DFT results

formula & symmetry & system & method & remark & result \\
\hline
β-Si$_{3}$N$_{4}$(0001) (NH$_{2}$: 6.0 nm⁻², NH: 6.0 nm⁻²) & - & band of the C-C stretch of CH bonded to two C and Hf (the higher in wavenumber of 2 such; 2 modes per cell) at the reacting site after the step N-H* + HfCp(NMe2)3 → N-Hf(C5H5)(NMe2)2* + HNMe2, slab model with a cell area of 1.5 nm² & r2SCAN+rVV10 & not checked against measurements; the product may have lower forms & infrared intensity per cell for polarization perpendicular to the surface 0.0 km/mol \\
copper–rhenium neutral-atom pair in isolation & - & lowest state found, E(AB) − E(A) − E(B) & scalar-relativistic r2SCAN & not checked against measurements; lacks spin-orbit coupling, which matters here & pair potential V(r) at r = 1.6 Å 7.776 eV; pair potential V(r) at r = 1.8 Å 1.732 eV; pair potential V(r) at r = 2 Å -0.809 eV; pair potential V(r) at r = 2.2 Å -1.703 eV \\
surface reaction WF$_{6}$(ads) + B(ads) → WF$_{5}$(ads) + BF(ads) on W(110) & - & - & harmonic transition-state theory on optB88-vdW//rev-vdW-DF2 & the same calculation in rev-vdW-DF2 missed its lab check on barriers; DFT didn't follow the whole path & common logarithm of the rate constant of the back reaction in s⁻¹ per site, at 300 °C and unit coverages -12.4 \\
In-Ga-Zn oxide (amorphous, 4:1:1 metal atomic ratio) & - & O atom (bonded to 3 In and 1 Zn; 2.51 Å from the defect) at an O vacancy holding two H (charge +2; as one H on metal and a hydroxyl; the missing O was bonded to 3 In and 1 Zn; nearest metals Zn at 1.9 Å, In at 2.1 Å, In at 2.2 Å, In at 2.4 Å and In at 3.6 Å) & HSE06 on r2SCAN geometries & such values missed their lab check; a learned potential made the glass & ¹⁷O NMR quadrupolar coupling parameter C_Q 3.50 MHz \\
gas-phase dissociation ZnEt(iBu)⁺ → ZnEt⁺ + iBu & - & - & ωB97M-V//ωB97X-D3(BJ) & not checked against measurements & dissociation energy (T = 0 K) 1.84 eV \\
one Cr atom on free-standing monolayer 1H-MoS2 with O in place of one S of the upper face & - & where it lands from above, in a periodic sheet of 81 atoms & HSE06+rVV10 on r2SCAN+rVV10 geometries & - & top filled electronic level, measured from the vacuum level on the side where the atom sits -4.27 eV; absolute LUMO level on the vacuum scale, atom side -3.92 eV \\
TiN & Fm-3m & in compression along [111], other stresses relaxed & DFT (r2SCAN) & - & elastic strain energy per atom under a compressive strain of 12% 202.3 meV per atom; elastic strain energy per atom under a compressive strain of 14% 276.8 meV per atom; elastic strain energy per atom under a compressive strain of 16% 361.6 meV per atom; elastic strain energy per atom under a compressive strain of 18% 454.8 meV per atom; elastic strain energy per atom under a compressive strain of 19.3% 516.3 meV per atom; elastic strain energy per atom under a compressive strain of 20% 552.9 meV per atom \\
In-Ga-Zn oxide (amorphous, 4:2:3 metal atomic ratio) & - & Zn atom (bonded to 4 O; 3.44 Å from the defect) at interstitial H (charge +1; as a hydroxyl; nearest metals Zn at 2.5 Å, In at 2.6 Å, In at 2.9 Å, In at 3.1 Å and Ga at 3.2 Å) & HSE06 on r2SCAN geometries & such values missed their lab check; a learned potential made the glass & ⁶⁷Zn quadrupolar coupling constant C_Q -15.2 MHz \\
H-modified Si(100) (10.2 H atoms/nm² added to the clean p(2×2) buckled-dimer surface) & - & recoil ejection of SiH2 from the surface, individual trajectory after a 6.548 eV surface-normal kick toward the vacuum on SiH$_{2}$ as a whole, linked to the slab by 2 Si–Si bonds, its Si located 1.27 Å below the uppermost atom, 1.18 nm² cell at 0 K & r2SCAN molecular dynamics & - & maximum pull-back force F$_{max}$(SiH$_{2}$) 3.63 eV/Å; upward displacement of the SiH$_{2}$ at maximum restoring force 0.97 angstrom; off-normal angle of the SiH$_{2}$ trajectory as it gets clear of the surface 17 degrees; lateral kinetic energy of SiH$_{2}$ as it clears the surface 0.01 eV; rovibrational kinetic energy of SiH$_{2}$ as it clears the surface 0.06 eV; E$_{k}$(slab) when the SiH$_{2}$ gets clear of the surface 0.72 eV \\
polar orthorhombic Hf$_{0.5}$Zr$_{0.5}$O$_{2}$(111) thin film (space group Pca2_1) with platinum (111) top and bottom electrodes shorted together & - & idealized single-domain stack with sharp interfaces, ordered alloy film of 4 cation planes, its in-plane lattice imposed on cubic close-packed Pt, polarization taken as the change from cubic fluorite & r2SCAN+rVV10 & not checked against measurements & average out-of-plane polar cation–anion displacement in the bulk 0.17 angstrom \\
SiF$_{3}$CH$_{3}$(ads) → SiF$_{2}$CH$_{3}$(ads) + F(ads) on Ni-terminated δ-Ni$_{2}$Si(100) (axes b < a < c) & - & - & optB88-vdW//rev-vdW-DF2 & the same calculation in rev-vdW-DF2 missed its lab check; the saddle is mainly another motion than the bond's breaking & E$_{a}$ from the adsorbed reactant 1.10 eV; TS energy vs. gas-phase reactant 0.59 eV \\
Si2Cl6 adsorbed on amorphous SiO2 with 4.1 Si-CH3 per nm² & - & coverage 0.69 per nm², intact & HSE06-D3//r2SCAN+rVV10 & not checked against measurements; one small patch, and a learned potential made the glass & E$_{ads}$ (negative for stable adsorption) -0.69 eV \\
amorphous ternary oxide containing indium and gallium in a mole ratio of 1 to 1 & - & Ga atom (bonded to 4 O at 1.83 to 1.87 Å) (the lower in coupling of 2 such), sample 3, generated by quenching, no defect introduced & HSE06 on r2SCAN geometries & such values missed their lab check; a learned potential made the glass & C_Q(⁷¹Ga) -3.7 MHz \\
B1-phase Al$_{0.67}$Sc$_{0.33}$N with Ga occupying 25% of cation sites & - & 0 GPa, Al$_{20}$Sc$_{16}$Ga$_{12}$N$_{48}$ quasirandom supercell, single configuration & DFT (r2SCAN) & the same calculation in r2SCAN+rVV10 missed its lab check & relative energy with respect to the wurtzite phase 258.3 meV per formula unit \\
gaseous WOCl3(OH2) & - & name: aquatrichlorooxotungsten & ωB97M-V//ωB97X-D3(BJ) & not checked against measurements & IE_ad 8.12 eV \\
H$_{3}$PO$_{4}$-induced Si–O scission of Si(NH$_{2}$)$_{3}$-OSiH$_{3}$ (SiON cluster model) in water & - & plus 3 explicit H2O, etchant conc. 1 M, proceeding associatively & ωB97M-V/C-PCM//B3LYP-D4 & this method missed its lab check; the change with temperature is unreliable; probably overstates the barrier, as another protonated group would leave first & base-10 logarithm of the per-bond Eyring rate in s⁻¹ at 80 °C and an etchant concentration of 1 mol L⁻¹ -3.4; base-10 logarithm of the per-bond Eyring rate in s⁻¹ at 160 °C and an etchant concentration of 1 mol L⁻¹ -0.4 \\
gaseous SiH3(vinyl) & - & name: vinylsilane & binary-encounter-Bethe (BEB) theory on Hartree-Fock orbitals with an ωB97M-V threshold & not checked against measurements & total electron-impact ionization cross section at 12 eV 0.244 Å²; total electron-impact ionization cross section at 15 eV 1.24 Å²; total electron-impact ionization cross section at 20 eV 3.33 Å²; total electron-impact ionization cross section at 30 eV 6.39 Å²; total electron-impact ionization cross section at 50 eV 8.65 Å²; total electron-impact ionization cross section at 70 eV 8.97 Å² \\
the gas-phase dissociation NiCp(allyl) → Ni(allyl) + Cp & - & - & PBE0-D3(BJ)//ωB97X-D3(BJ) & not checked against measurements & bond dissociation energy at 0 K 3.74 eV \\
free-standing (101)-oriented anatase TiO$_{2}$ film (I41/amd, 4 cation layers thick) & - & (2×1) cell, NH-for-O substitution at a coverage of 2 per 39 Å² on each side & r2SCAN+rVV10 & not checked against measurements & surface excess stress parallel to the cell edge of length 7.55 Å (positive values indicate tension) 2.02 N/m; surface stress f$_{⊥}$ (perpendicular to the 7.55 Å cell edge, positive for tension) 0.01 N/m; shear surface stress along the 7.55 Å cell edge (absolute value) 0.03 N/m \\
gaseous Al(MeCp) & - & at 10 Pa with 100 Pa N$_{2}$ as the bath gas & unimolecular rate theory on ωB97M(2)//PBE0-D3(BJ) & the same calculation in ωB97M-V missed its lab check on main-group rates & upper-limit log10 k$_{tot}$ (k$_{tot}$ in s⁻¹), single-step unimolecular dissociation, all channels, 100 °C -37.6; upper-limit log10 k$_{tot}$ (k$_{tot}$ in s⁻¹), single-step unimolecular dissociation, all channels, 200 °C -26.0; upper-limit log10 k$_{tot}$ (k$_{tot}$ in s⁻¹), single-step unimolecular dissociation, all channels, 300 °C -18.4; upper-limit log10 k$_{tot}$ (k$_{tot}$ in s⁻¹), single-step unimolecular dissociation, all channels, 400 °C -13.1; temperature at which the maximum estimate of the total one-step unimolecular dissociation rate reaches 0.01 s⁻¹ 785 °C \\
third intermediate in the aqueous cleavage of the Si-N bond of Si(NH2)3-NHSiH3 (a cluster model of silicon nitride) by water (helped by H2PO4⁻) & - & 3 further explicit waters, etchant at 1 mol/L, associative path; at this point: adduct & B3LYP-D4/C-PCM & - & internuclear distance of the scissile Si–N bond to the leaving group 2.003 angstrom; length of the new Si-O bond 1.660 angstrom; ∠(new bond, bond to LG) 90 degrees \\
In-Ga-Zn oxide (amorphous, 1:1:2 metal atomic ratio) & - & O atom (bonded to 1 In and 2 Ga; 2.79 Å from the defect) at an O vacancy (charge 0; the missing O was bonded to 1 In, 1 Ga and 2 Zn; nearest metals Ga at 1.7 Å, Zn at 1.7 Å, In at 1.8 Å, Zn at 2.3 Å and In at 3.4 Å) & HSE06 on r2SCAN geometries & such values missed their lab check; a learned potential made the glass; the sign means little, as η is near 1 & ¹⁷O NMR quadrupolar coupling parameter C_Q -4.96 MHz \\
La-doped HfO$_{2}$/SiO$_{2}$/Si(001) & - & mean line of the regular Si atoms inside the amorphous SiO2 on the channel's upper face in a stack & PBEsol on HSE06 geometries & one small model of the interface; the frozen core made Si's shifts 12% too large in test molecules & RMS deviation of per-atom initial-state Si 2p shifts from their mean 0.25 eV \\
Mo & Im$\bar{3}$m, cubic & vacancy-assisted niobium migration, substituting for Mo, as a complex with a vacant Mo site & optB86b-vdW on r2SCAN geometries & not checked against measurements & activation energy for migration in three dimensions 1.21 eV; highest transition-state energy among the impurity hops, referenced to the ground-state impurity–vacancy complex 1.05 eV; impurity–vacancy binding energy (positive if attractive) -0.01 eV \\